First-principles data

compound & symmetry & case & theory & result \\
\hline
HfSeTe & No. 187 & - & PBE & density of states within about 0.2 eV of the Fermi energy 0.325 states/eV per atom \\
In$_2$Ga$_3$AlAs$_6$ & No. 156 & +1% equibiaxial strain in (0001), other strain components zero & PBEsol & total energy per atom referenced to zero strain 2.142 meV per atom; average in-plane stress (tensile positive) 1.465 GPa \\